DFT results

HfGeTi2O8 (space group Pmm2)
functional: DFT-r2SCAN
formation energy: -2.89 eV/atom

Mg3Ir (space group P63/mmc), biaxial ε∥ = +4.5%, (0001) plane
functional: DFT-PBEsol
calculated band gap: 0.00 eV

Pb3ZrTi2O9 (space group Pm)
functional: DFT (LDA)
remark: doubtful
hole mass (harmonic mean over directions): 0.513 m_e

LiTlSnP2 (space group P-4m2)
functional: DFT-HSE06
remark: doubtful: the step to a band edge, which was taken from another method's bands, may not hold here
calculated band gap: 0.00 eV

Pb3In2O5F2 (space group I4/mmm)
functional: DFT-r2SCAN
calculated smallest direct gap: 2.553 eV

CaCdBr4 (space group P2/m), uniaxially strained by +1.5% along [001]
functional: PET-OMAD-S+D3(BJ) (machine-learned potential)
energy relative to the unstrained cell: 0.618 meV/atom
uniaxial stress, positive in tension: 0.471 GPa

Ga2Pb (space group P-3m1), on the lattice of Al2Pb
functional: DFT (LDA)
density of states within about 0.2 eV of the Fermi level: 0.430 states/eV per atom
mean Fermi velocity: 13.35 10⁵ m/s

BN (space group P-6m2)
functional: optB88-vdW
lowest optical phonon at the zone centre (negative if imaginary): 51.83 cm⁻¹

FePt2Ni (space group P4/mmm)
functional: TPSS
density of states within about 0.2 eV of the Fermi level: 0.686 states/eV per atom
mean Fermi velocity: 3.990 10⁵ m/s
spin polarisation near the Fermi level: -53.71 %
largest spin moment on one atom: 3.365 μB

Ti2NbTa2C5 (space group R3m), external pressure of 4.5 GPa
functional: WC
density of states within about 0.2 eV of the Fermi level: 0.305 states/eV per atom

ordered Ge0.25Si0.75O2 (space group Cmmm), biaxial ε∥ = +1.6%, (001) plane
functional: DFT-PBEsol
volume: 8.4 Å³/atom

NbW6 (space group Fmmm), uniaxially strained by -1% along [001]
functional: GFN1-xTB (tight binding)
energy relative to the unstrained cell: 1.875 meV/atom
uniaxial stress, positive in tension: -3.734 GPa